{"compound": "Ga2Ti2O7", "space_group": "P21/c", "method": "r²SCAN", "elastic stiffness constant C46 [GPa]": 18.0}
{"compound": "LaMgCuGa2", "space_group": "I-4m2", "method": "r²SCAN", "elastic stiffness constant C11 [GPa]": 128, "elastic stiffness constant C12 [GPa]": 40.2, "elastic stiffness constant C13 [GPa]": 51.1, "elastic stiffness constant C33 [GPa]": 106, "elastic stiffness constant C44 [GPa]": 52.0, "elastic stiffness constant C66 [GPa]": 46.4}
{"compound": "MnSi4P4", "space_group": "P1", "method": "r²SCAN", "elastic stiffness constant C24 [GPa]": 28.4, "elastic stiffness constant C25 [GPa]": -20.3, "elastic stiffness constant C26 [GPa]": -11.4, "elastic stiffness constant C34 [GPa]": -14.1, "elastic stiffness constant C35 [GPa]": 13.5, "elastic stiffness constant C36 [GPa]": 2.7}
{"compound": "Pt3InB", "space_group": "R-3m", "method": "r²SCAN", "elastic stiffness constant C11 [GPa]": 342, "elastic stiffness constant C12 [GPa]": 145, "elastic stiffness constant C13 [GPa]": 100, "elastic stiffness constant C33 [GPa]": 119, "elastic stiffness constant C44 [GPa]": 16.9, "elastic stiffness constant C14 [GPa]": 1.7}
{"compound": "MgMn4Si8O22", "space_group": "P1", "method": "r2SCAN+U", "elastic stiffness constant C44 [GPa]": 32.3, "elastic stiffness constant C55 [GPa]": 41.3, "elastic stiffness constant C66 [GPa]": 43.4, "elastic stiffness constant C14 [GPa]": -9.0, "elastic stiffness constant C15 [GPa]": 15.0, "elastic stiffness constant C16 [GPa]": 11.3}
{"compound": "AgSeO3", "space_group": "C2/m", "method": "r2SCAN+rVV10", "remark": "elastically unstable", "elastic stiffness constant C44 [GPa]": -4.1, "elastic stiffness constant C55 [GPa]": 16.1, "elastic stiffness constant C66 [GPa]": 15.5, "elastic stiffness constant C15 [GPa]": -1.8, "elastic stiffness constant C25 [GPa]": 7.4, "elastic stiffness constant C35 [GPa]": -4.1}
{"compound": "Cu9GaAl2", "space_group": "P4/mmm", "method": "r²SCAN", "elastic stiffness constant C11 [GPa]": 174, "elastic stiffness constant C12 [GPa]": 131, "elastic stiffness constant C13 [GPa]": 145, "elastic stiffness constant C33 [GPa]": 167, "elastic stiffness constant C44 [GPa]": 96.4, "elastic stiffness constant C66 [GPa]": 88.9}
{"compound": "Rh5ZnB2", "space_group": "Immm", "method": "r²SCAN", "elastic stiffness constant C44 [GPa]": 105, "elastic stiffness constant C55 [GPa]": 113, "elastic stiffness constant C66 [GPa]": 58.3}
{"compound": "K3PO4 (tripotassium phosphate)", "space_group": "Pnma", "method": "r²SCAN", "elastic stiffness constant C44 [GPa]": 25.0, "elastic stiffness constant C55 [GPa]": 21.9, "elastic stiffness constant C66 [GPa]": 26.9}
{"compound": "C10H15N3O8", "space_group": "P1", "method": "r2SCAN+rVV10", "elastic stiffness constant C11 [GPa]": 41.0, "elastic stiffness constant C12 [GPa]": 31.8, "elastic stiffness constant C13 [GPa]": 20.9, "elastic stiffness constant C22 [GPa]": 72.5, "elastic stiffness constant C23 [GPa]": 23.8, "elastic stiffness constant C33 [GPa]": 32.8}
{"compound": "V12CuGe3", "space_group": "Pmmm", "method": "r²SCAN", "elastic stiffness constant C44 [GPa]": 65.8, "elastic stiffness constant C55 [GPa]": 75.1, "elastic stiffness constant C66 [GPa]": 67.1}
{"compound": "C3H5LiO4", "space_group": "P2_1/c", "method": "r2SCAN+rVV10", "elastic stiffness constant C11 [GPa]": 40.8, "elastic stiffness constant C12 [GPa]": 13.8, "elastic stiffness constant C13 [GPa]": 26.1, "elastic stiffness constant C22 [GPa]": 34.7, "elastic stiffness constant C23 [GPa]": 17.0, "elastic stiffness constant C33 [GPa]": 48.0}